[PBEsol ΔSCF on r2SCAN+rVV10 geometries] bare Mo(110), O atom (bonded to C, and to Mo of the surface) of intact adsorbed tricarbonyl(1,3-cyclohexadiene)ruthenium, coverage 0.89 per nm² (remark: not checked against measurements): core-level O 1s binding-energy shift (relative to O bonded to C in gaseous Ru(chd)(CO)3, after adding the adsorbate-free surface's work function) = -3.57 eV
[r2SCAN] 2H-molybdenum disulfide, C_S-H_i complex, 2H polytype, at the measured lattice, charge -1, C3v symmetry, local vibrational mode: the highest of 5, mainly a stretch of C-H: 1D anharmonic fundamental frequency along this mode = 2963 cm^-1, anharmonic wavenumber of the first overtone = 5794 cm^-1, anharmonic fundamental frequency with H replaced by D = 2206 cm^-1, hydrogen-to-deuterium ratio of anharmonic vibrational wavenumbers = 1.343, relative anharmonic shift from the harmonic wavenumber = -4.2 %